VW₂Si₆ (110) (space group Immm, orthorhombic) (film thickness 8.8 Å) was studied in DFT (PBE) (remark: doubtful: it includes the strain energy of another functional's geometry), where its surface energy γ equals 2.26 J m⁻².

Within DFT (PBE), a slab model of the (0001) surface of WSi₂ (tungsten disilicide) (around 9 angstroms thick, outermost silicon swapped out for tin) is found to have a density of states N(E) averaged over approximately EF ± 0.2 eV of 0.731 states/eV per atom.

Within r2SCAN meta-GGA, the (100) face of Sb₂Te₃ (antimony telluride) (space group Immm, orthorhombic) (film thickness 6.5 Å) (remark: doubtful) is found to have a density of states N(E) averaged over approximately EF ± 0.2 eV of 0.385 states/eV per atom.

Within DFT (PBEsol), pyrite-type platinum dibismuthide (001) (film thickness 6.7 Å) is found to have a surface energy γ of 0.69 J m⁻².